LDA run on BeZn2S3(11-20) surface (P3m1, No. 156), film 5.5 angstroms in thickness finished: ionisation energy = 6.42 eV
LDA+SOC run on MoReS4 (Pmma, No. 51) finished: theoretical bandgap = 0.00 eV
SevenNet-l3i5 (machine-learned potential) run on cotunnite-type ZrO2 (Pnma) finished: E_form = -3.25 eV/atom [measured: ZrO2 (α, P21/c): formation enthalpy -1097.5 kJ/mol (298 K)]
PBEsol run on TaAsP (C2/m, No. 12) finished: minimum atomic pair distance r_min = 2.387 Å
PBE+SOC run on 2H-WTe2 (P63/mmc), sheet, 4 layers finished: electron affinity (EA) = 3.73 eV
LDA run on GaAl3PAs3 (R3m, No. 160), In atom occupying a Ga lattice site, 1-in-4 replacement (remark: doubtful: it includes the strain energy of another functional's geometry) finished: ΔE_sub = 0.26 eV
PET-MAD-S 1.6 (machine-learned potential) run on HgZnSe2 (P3m1, No. 156) finished: volume = 26.1 Å³ per atom
r2SCAN run on WC-type MoN(11-20) surface (P-6m2, No. 187), film 4.3 angstroms in thickness (remark: doubtful: it includes the strain energy of another functional's geometry) finished: surface energy = 2.21 J m⁻²